Simulation summary

crystal & case & method & remark & reaction energy (from the separated reactants to the adsorbed products) [eV] & reaction energy (from the separated reactants to the separated products) [eV] & desorption energy of the gaseous product [eV] \\
\hline
a-HfO2 slab with 6.7 surface OH per nm² & reaction O-H* + Si2H6 → O-SiH3* + SiH4, 1.19 nm² periodic slab model & rev-vdW-DF2//r2SCAN+rVV10 & not checked against measurements; one patch of a glass that a learned potential made & -1.31 & -0.96 & 0.35 \\